Calculated properties

compound, symmetry, case, theory, e²qQ/h for ¹¹B [MHz], Voronoi atomic spin population ρ [electrons]
boron nitride (BN), F-43m, "Cr substitutional on B, charge 0, spin 3/2, about C2v symmetry, nucleus: B with 4 N at 1.49 to 1.58 Å, 2.64 Å from the atom with the most spin, mean of 2 alike", r2SCAN on HSE06 geometries, 0.35, 0.017